When an O atom (bonded to 2 In and 2 Zn; 3.84 Å from the defect) at interstitial H (charge +1; as a hydroxyl; nearest metals Zn at 2.3 Å, Zn at 2.3 Å, Zn at 2.6 Å, In at 2.6 Å and In at 2.8 Å) in amorphous In-Zn oxide (In:Zn = 1:1) is calculated with LAK on r²SCAN geometries (remark: such values missed their lab check; a learned potential made the glass), the ¹⁷O quadrupolar coupling constant C_Q is -1.93 MHz.
When the band of the antisymmetric Si-H stretch of SiH2 bonded to two O (one mode per cell) at the reacting site after the step O-SiH3* + H2O → O-SiH2(OH)* + H2 (earlier: SiH3(NiPr2) binds at O-H and loses NiPr2 as HNiPr2) on amorphous InGaZnO4 surface with 6.9 OH groups per nm² (simulation cell of 1.2 nm²) is calculated with PBEsol (remark: not checked against measurements; one small patch, and a learned potential made the glass; the product may have lower forms; rough, from few k-points), the IR band intensity per simulation cell (sum over both field directions parallel to the surface) is 64 km/mol.
We ran HSE06 on r²SCAN geometries on Sc substituting for Ga at an a-type threading edge dislocation (TED) in GaN (P63mc) (Burgers vector 1/3⟨11-20⟩, line along [0001], glide plane (1-100), core structure: 8 ring, one defect per 10.4 Å of line) (remark: the same calculation in r2SCAN missed its lab check in Si; the clean core has a lower form, which was corrected for; the core shifts or is rebuilt, so it depends on the defects' spacing) and found that its dislocation binding energy of the defect with charge 0, positive if attractive is 1.71 eV.
We ran r²SCAN on zinc interstitial at the Al-core 90-degree Shockley partial in AlAs (F-43m) (Burgers vector 1/6⟨112⟩, line along ⟨110⟩, glide plane (111), core structure: glide set, with the double-period reconstruction, one defect per 16.1 Å of line) (remark: this method missed its lab check in Si; includes the potential of a charged line, which depends on the cell) and found that its defect–dislocation interaction energy, attraction counted as positive, Fermi energy 0.78 eV above the valence band edge is 1.67 eV and its defect–dislocation interaction energy, attraction counted as positive, Fermi energy 1.29 eV above the valence band edge is 1.21 eV.